Computed values

- HfPd₄Zn₃ (Pmma): r2SCAN resistivity–mean free path product along the worst axis 38.9 ×10⁻¹⁶ Ω m²
- TiNiSi-type TiPtGe: r2SCAN resistivity–mean free path product along the worst axis 174 ×10⁻¹⁶ Ω m²
- epsilon-hafnium dihydride: r2SCAN resistivity–mean free path product along the worst axis 18.7 ×10⁻¹⁶ Ω m²
- Ba4InBi8 (Pmm2): r2SCAN+rVV10 resistivity–mean free path product along the worst axis 127 ×10⁻¹⁶ Ω m²
- Mg₃AgIn₂ (P4/mmm): r2SCAN resistivity–mean free path product along the worst axis 10.1 ×10⁻¹⁶ Ω m²
- TiTaInC (P3̄m1): r2SCAN resistivity–mean free path product along the worst axis 131 ×10⁻¹⁶ Ω m²
- Zr₄Cu₃Au (Pmm2): r2SCAN resistivity–mean free path product along the worst axis 22.6 ×10⁻¹⁶ Ω m², degree of spin polarization of the current 0.0 %
- Ti₂MnFe₃ (R3̄m): r2SCAN resistivity–mean free path product along the worst axis 20.2 ×10⁻¹⁶ Ω m², degree of spin polarization of the current 20 %
- Nb₃Co₄Ga₂ (P3̄m1): r2SCAN resistivity–mean free path product along the worst axis 29.4 ×10⁻¹⁶ Ω m², degree of spin polarization of the current 90 %
- NiIr₂Zn₅ (I4/mmm): r2SCAN resistivity–mean free path product along the worst axis 22.5 ×10⁻¹⁶ Ω m², degree of spin polarization of the current 8 %
- ZrZnAl4 (Cmmm): r2SCAN resistivity–mean free path product along the worst axis 20.7 ×10⁻¹⁶ Ω m²
- TiNi₂Au (Pmmn): r2SCAN resistivity–mean free path product along the worst axis 21.7 ×10⁻¹⁶ Ω m²
- Hf₂CuAl₃ (P6₃/mmc): r2SCAN resistivity–mean free path product along the worst axis 22.2 ×10⁻¹⁶ Ω m², degree of spin polarization of the current -29 %
- Sc₂Ga₂Al₃ (C2/m): r2SCAN resistivity–mean free path product along the worst axis 21.3 ×10⁻¹⁶ Ω m²
- Nb3Co5B2 (P4/mbm): r2SCAN resistivity–mean free path product along the worst axis 30.5 ×10⁻¹⁶ Ω m², degree of spin polarization of the current 76 %
- SrSc2Ni9 (R-3m): r2SCAN resistivity–mean free path product along the worst axis 20.3 ×10⁻¹⁶ Ω m², degree of spin polarization of the current 4 %
- WNi₃Pd₂ (Cmmm): r2SCAN resistivity–mean free path product along the worst axis 21.6 ×10⁻¹⁶ Ω m²
- YPt₇Sn₂Ge₂ (I4/mmm): r2SCAN resistivity–mean free path product along the worst axis 42.8 ×10⁻¹⁶ Ω m²
- Ti4Nb3Sn (P4/mmm): r2SCAN resistivity–mean free path product along the worst axis 23.7 ×10⁻¹⁶ Ω m²
- FeGaAl (I4mm): r2SCAN resistivity–mean free path product along the worst axis 268 ×10⁻¹⁶ Ω m²
- V₁₀Ga₆C (P3̄1m): r2SCAN resistivity–mean free path product along the worst axis 31.1 ×10⁻¹⁶ Ω m², degree of spin polarization of the current -10 %
- Ca2Pt2Zn3Ga (Cm): r2SCAN resistivity–mean free path product along the worst axis 42.1 ×10⁻¹⁶ Ω m²
- Co₃Pd (P6₃/mmc): r2SCAN resistivity–mean free path product along the worst axis 12.8 ×10⁻¹⁶ Ω m², degree of spin polarization of the current 78 %
- AgAl₃(BO₃)₄ (R32): r2SCAN resistivity–mean free path product along the worst axis 310 ×10⁻¹⁶ Ω m², degree of spin polarization of the current -100 %